{"formula": "NbWRhAl", "sg": "No. 99", "xc": "DFT-PBEsol", "density of states within about 0.2 eV of the Fermi level [states/eV per atom]": 0.765, "mean Fermi velocity [10⁵ m/s]": 3.153, "Drude plasma energy (mean over directions) [eV]": 4.159, "Drude plasma energy (in the basal plane) [eV]": 4.616, "Drude plasma energy (along c) [eV]": 3.048, "resistivity times mean free path, ρλ (mean over directions) [10⁻¹⁶ Ω m²]": 10.83}
{"formula": "TaSi", "sg": "No. 62", "xc": "hybrid DFT (HSE06)", "density of states within about 0.2 eV of the Fermi level [states/eV per atom]": 0.404}
{"formula": "Ba2SrSc", "sg": "No. 216", "xc": "DFT (r2SCAN)", "density of states within about 0.2 eV of the Fermi level [states/eV per atom]": 1.474, "mean Fermi velocity [10⁵ m/s]": 2.133, "Drude plasma energy (mean over directions) [eV]": 2.480, "resistivity times mean free path, ρλ (mean over directions) [10⁻¹⁶ Ω m²]": 22.86}
{"formula": "W3Rh2Pt", "sg": "P4/mmm", "xc": "DFT-PBEsol", "density of states within about 0.2 eV of the Fermi level [states/eV per atom]": 0.506, "shear modulus (Hill average) [GPa]": 177.1, "Young's modulus (Hill average) [GPa]": 449.5, "elastic constant C11 [GPa]": 674.7, "elastic constant C12 [GPa]": 92.79, "elastic constant C13 [GPa]": 211.1}
{"formula": "GdAuSTe", "sg": "No. 166", "xc": "MS-B86bl", "density of states within about 0.2 eV of the Fermi level [states/eV per atom]": 0.162, "spin polarisation near the Fermi level [%]": -86.75, "largest spin moment on one atom [μB]": 6.832}
{"formula": "Ag2ZnPbTe4", "sg": "No. 121", "case": "at 4 GPa", "xc": "DFT-PBEsol", "density of states within about 0.2 eV of the Fermi level [states/eV per atom]": 0.294}
{"formula": "CaCo2Ge2", "sg": "No. 139", "xc": "hybrid DFT (HSE06)", "density of states within about 0.2 eV of the Fermi level [states/eV per atom]": 0.223}
{"formula": "Zr2N2Te", "sg": "No. 194", "case": "at 15 GPa", "xc": "AM05", "density of states within about 0.2 eV of the Fermi level [states/eV per atom]": 0.092}
{"formula": "Ir3Ru", "sg": "No. 221", "xc": "N12", "density of states within about 0.2 eV of the Fermi level [states/eV per atom]": 0.963, "Drude plasma energy (mean over directions) [eV]": 9.861, "resistivity times mean free path, ρλ (mean over directions) [10⁻¹⁶ Ω m²]": 3.920}
{"formula": "AuGa2AlAs4", "sg": "I-42m", "xc": "hybrid DFT (HSE06)", "density of states within about 0.2 eV of the Fermi level [states/eV per atom]": 0.353, "elastic constant C11 [GPa]": 61.17, "elastic constant C12 [GPa]": 82.60, "elastic constant C13 [GPa]": 61.90, "elastic constant C33 [GPa]": 112.0, "elastic constant C44 [GPa]": 26.65}
{"formula": "fluorite-type PtIn2", "case": "+0.75% uniaxial strain along [110]", "xc": "WC+SOC", "density of states within about 0.2 eV of the Fermi level [states/eV per atom]": 0.389, "mean Fermi velocity [10⁵ m/s]": 10.83}
{"formula": "CrGe", "sg": "P213", "case": "+1% biaxial strain in the (001) plane", "xc": "rev-vdW-DF2+SOC", "density of states within about 0.2 eV of the Fermi level [states/eV per atom]": 1.006, "largest spin moment on one atom [μB]": 1.031, "largest orbital moment on one atom, in size [μB]": 0.005}